Computed values

Formula; Space group; System; Functional; Remark; Result
Rh2AgZn3; No. 65; neutral antisite silver on the zinc sublattice (14-fold site), calculated in a cell of 24 atoms; WC; -; density of states N(E) averaged over approximately E_F ± 0.4 eV 0.261 states/eV per atom
MgTiPtPd; No. 216; neutral missing platinum atom, calculated in a cell of 32 atoms; HSE03; -; density of states N(E) averaged over approximately E_F ± 0.4 eV 0.568 states/eV per atom
BeCdSe2; No. 33; (100) face, 10.1 Å thick layer; GGA-PBEsol; -; CBM depth below vacuum 3.9 eV
BaMgAgGa; No. 160; neutral missing silver atom, relative to the pure elements, supercell of 32 atoms; HSE; doubtful: it includes the strain energy of another functional's geometry; formation enthalpy 0.6 eV
In3Ga3Al2As8; No. 160; neutral antisite indium on the gallium sublattice (site 1 of 3), relative to the pure elements, supercell of 64 atoms; HSE; doubtful: it includes the strain energy of another functional's geometry; formation enthalpy 0.2 eV
ZrTi4NbN6; No. 10; -; MN15-L; -; density of states N(E) averaged over approximately E_F ± 0.4 eV 0.412 states/eV per atom
Sc3Ga5N8; No. 119; -; r²SCAN; -; E_f -1.0 eV per atom
IrCo5; P-62m; (10-10) surface, 11.3 Å film; r²SCAN; -; net magnetic moment μ 1.7 μB per atom
Ca3Mg3In2Ga; No. 189; (10-10) face, 13.7 Å thick layer; HSE12; -; calculated E_g 0.0 eV
rhombohedral perovskite LaGaO3; -; -; GGA-PBEsol; -; E_f -2.8 eV per atom
Y2Co3AlGe4; No. 115; indium-for-aluminum substitution, 1/4 substitution; optB88-vdW; doubtful: it includes the strain energy of another functional's geometry; substitution energy 1.0 eV
MgAg5Ga6; C2/m; (010) surface, 4.4 Å film; r²SCAN; -; "mean nearest-neighbour (NN) spacing 2.802 Å; film thickness measured between the outermost atomic centers 3.147 Å; minimum nearest-neighbour distance 2.774 Å"
Ga7Al3; No. 2; -; GGA-PBEsol; doubtful: the cell's symmetry or starting geometry may have kept it from a lower structure; density of states N(E) averaged over approximately E_F ± 0.4 eV 0.391 states/eV per atom
Zr2TaSiC4; No. 156; -; r²SCAN; -; "unit cell dimension a 3.406 Å; unit-cell edge length c 11.39 Å"
InGaSSe; No. 8; 2D sheet, 2L; r²SCAN+D4; doubtful; CBM depth below vacuum 3.8 eV
Rb2CaZn2Se4; No. 12; -; HSE; -; bulk modulus 26 GPa